Compound; Space group; Theory; Remark; Result
Cu2HgGeSeS3; Cm; r²SCAN + SOC; The undoped crystal's own electrons and holes change the coefficient by 10 μV/K or more up to 10¹⁸ per cm³ at 300 K, up to 10¹⁹ at 600 K and up to 10²⁰ at 900 K, and the second set's often at heavier doping and lower temperature too. Those values, of which some even have their sign reversed, hang on the gap, and on giving electrons and holes the same relaxation time. r2SCAN usually makes a gap too narrow. HSE06 gives these bands a gap of 0.95 eV; "undoped Seebeck coefficient (best conducting, 300 K) -245 μV/K; undoped Seebeck coefficient (best conducting, 600 K) -121 μV/K; undoped Seebeck coefficient (best conducting, 900 K) -88 μV/K; undoped Seebeck coefficient (second, 300 K) -308 μV/K; undoped Seebeck coefficient (second, 600 K) -147 μV/K; undoped Seebeck coefficient (second, 900 K) -86 μV/K"
CuMgInTe3; Cm; HSE06 + SOC; -; "undoped Seebeck coefficient (best conducting, 600 K) -425 μV/K; undoped Seebeck coefficient (best conducting, 900 K) -290 μV/K; undoped Seebeck coefficient (second, 600 K) -635 μV/K; undoped Seebeck coefficient (second, 900 K) -368 μV/K; undoped Seebeck coefficient (third, 600 K) -806 μV/K; undoped Seebeck coefficient (third, 900 K) -474 μV/K"
AsPSnZn; R3m; r²SCAN + SOC; The undoped crystal's own electrons and holes change the coefficient by 10 μV/K or more up to 10¹⁹ per cm³ at 600 K and up to 10¹⁹ at 900 K, and the second set's often at heavier doping and lower temperature too. Those values, of which some even have their sign reversed, hang on the gap, and on giving electrons and holes the same relaxation time. r2SCAN usually makes a gap too narrow. HSE06 gives these bands a gap of 0.57 eV; "undoped Seebeck coefficient (a, 300 K) -202 μV/K; undoped Seebeck coefficient (a, 600 K) -104 μV/K; undoped Seebeck coefficient (a, 900 K) -85 μV/K; undoped Seebeck coefficient (c, 300 K) -345 μV/K; undoped Seebeck coefficient (c, 600 K) -268 μV/K; undoped Seebeck coefficient (c, 900 K) -268 μV/K"
As2SSe2; C2/m; HSE06 + SOC; -; "undoped Seebeck coefficient (600 K) -510 μV/K; undoped Seebeck coefficient (900 K) -379 μV/K"